Task: estimate the PBEsol result for a (100)-oriented B3Al2As5 surface in #5 (t_film = 4.1 Å).
Answer: electron affinity χ 4.18 eV

Q: What does HSE06@PBE give for a (110)-oriented Ga2InP3 surface in #36 (t_film = 7.8 Å)?
A: The electron affinity χ is 3.42 eV.

Task: estimate the PW91 result for a (001) thin film of tellurium dioxide (roughly 9 angstroms thick).
Answer: electron affinity χ 2.88 eV

Q: What does rSCAN give for the (110) surface of AlSb in F-43m (11.0 Å film)?
A: The electron affinity χ is 4.34 eV.
Measurements on it find an electron affinity of 3.65 eV (single crystal, (110) face, photoelectric threshold minus gap).